Computed values

With r²SCAN with HSE06 band edges, we obtain for hafnium oxide with a crystalline Re₃Mg overlayer, with 2 interfacial O atoms per nm² (remark: a learned potential made the glass; doubtful) a hole barrier height of 3.95 eV.